{"compound": "amorphous InGaZnO4 quenched at 270 K/ps", "system": "O atom (bonded to 2 Ga and 1 Zn; 2.75 Å from the defect) at an O vacancy holding two H (charge 0; as two H on metals; the missing O was bonded to 2 In and 2 Ga; nearest metals Ga at 1.8 Å, In at 2.1 Å, Ga at 2.4 Å, In at 2.5 Å and In at 3.6 Å)", "method": "r2SCAN", "remark": "not checked against measurements; a learned potential made the glass; with the core hole its sign may differ", "initial-state O 1s binding energy relative to the average for oxygen in the defect-free film [eV]": 0.14, "ΔEB(O 1s, initial state) with respect to the same site in the defect-free cell [eV]": 0.07}